DFT results

## Co$_5$Cu$_2$O$_8$ (space group #10)
r2SCAN+U, by a search for non-collinear orders results
net moment with spins free to turn: 0.00 μB per formula unit

## monoclinic DyZr3N2 (space group P2_1/c)
DFT (r2SCAN) results
volume: 17.3 Å³ per atom

## ZrFe$_2$S$_7$ (space group #31)
r2SCAN+rVV10 results
calculated band gap: 0.06 eV

## Mo$_2$LiO$_4$ (space group #9)
r2SCAN+U results
largest atomic moment: 1.68 μB
magnetisation: 0.00 T
lead of parallel spins over the best other order: -104 meV per magnetic atom

## BiAgS (201) surface (space group #62)
r2SCAN+rVV10 results
remark: perhaps lowered by a distortion
surface energy: 0.44 J/m²

## Ir$_3$Cr$_2$Ti (space group #194)
DFT (r2SCAN) results
formation energy: -0.27 eV per atom

## PdMn$_4$Nb$_5$ (space group #5)
DFT (r2SCAN) results
bulk modulus: 145 GPa

## In$_3$Te$_4$Br (space group #5)
r2SCAN+rVV10 results
formation energy: -0.47 eV per atom

## monoclinic YMnSiO5 (space group C2/c)
DFT (r2SCAN) results
volume: 11.3 Å³ per atom

## HfCoYN$_3$ (space group #8)
DFT (r2SCAN) results
net magnetic moment: 0.00 μB per atom

## TiSc$_2$N$_2$ (space group #11)
DFT (r2SCAN) results
net magnetic moment: 0.00 μB per atom

## Mn$_3$SrO$_4$ (space group #15)
r2SCAN+U results
density: 4.73 g/cm³
energy above competing phases: 32 meV/atom

## iron oxyhydroxide (space group #160)
r2SCAN+U+rVV10 results
magnetisation with spins free to turn: 0.00 T
net moment per magnetic atom with spins free to turn: 0.00 μB

## TiNiTe$_4$ (space group #125)
r2SCAN+rVV10 results
volume: 26.1 Å³ per atom

## Mn$_2$CoZnO$_4$ (space group #121)
r2SCAN+U results
formation energy: -1.70 eV per atom

## Al2TiTe5 (space group C2/m)
r2SCAN+rVV10 results
density: 5.05 g/cm³
energy above competing phases: 28 meV/atom
cohesive energy: 3.73 eV/atom
states at Fermi level: 0.21 per eV per atom

## FeCuSi$_2$N$_4$ (space group #7)
r2SCAN+rVV10 results
largest atomic moment: 3.55 μB
magnetisation: 0.00 T
lead of parallel spins over the best other order: -11 meV per magnetic atom

## Y3RuSb6 (space group P21)
r2SCAN+rVV10 results
formation energy: -0.86 eV per atom

## In2Tc2O7 (space group Fd-3m)
hybrid DFT (HSE06) results
calculated band gap: 1.74 eV

## Cr$_2$Ge (space group #140)
DFT (r2SCAN) results
volume: 15.3 Å³ per atom

## PtCoFe$_6$ (space group #200), double counting: fixed, bands: r2scan, kelvin: 600
r2SCAN+DMFT at 600 K with a fixed double counting, paramagnetic results
paramagnet's gap by DMFT: 0.0 eV
paramagnet's largest lasting local moment along one axis by DMFT: 1.96 μB
largest instantaneous local moment along one axis by DMFT: 2.47 μB

## Sc6Ga2N (space group Fm-3m)
DFT (r2SCAN) results
formation energy: -0.83 eV per atom

## InAl2MoO6 (space group P-3m1)
DFT (r2SCAN) results
largest atomic moment: 1.68 μB
magnetisation: 0.00 T
lead of parallel spins over the best other order: -157.5 meV per magnetic atom

## TiFe$_3$O$_6$ (space group #33)
r2SCAN+U results
formation energy: -2.09 eV per atom

## Cr2(CN2)3 (space group R-3c)
DFT (r2SCAN) results
volume: 11.1 Å³ per atom

## Mo$_5$O$_{14}$F$_2$ (space group #8)
hybrid DFT (HSE06) results
calculated band gap: 3.37 eV

## monoclinic CoWO3(BO3) (space group P2_1/m)
r2SCAN+U results
net magnetic moment: 0.00 μB per atom

## AlBaO$_4$ (space group #1)
DFT (r2SCAN) results
remark: the magnetic order is undecided
largest atomic moment: 0.35 μB
magnetisation: 0.05 T

## AlSc$_4$LiSe$_8$ (space group #216)
DFT (r2SCAN) results
net magnetic moment: 0.00 μB per atom

## V2Pd4Au3 (space group Immm), (001) surface
DFT (r2SCAN) results
work function: 4.88 eV

## Zn$_2$AlO$_6$As (space group #31)
r2SCAN+rVV10 results
density: 5.31 g/cm³
energy above competing phases: 26 meV/atom
cohesive energy: 4.75 eV/atom

## BeZn$_2$Se$_3$ (space group #36)
hybrid DFT (HSE06) results
calculated band gap: 3.26 eV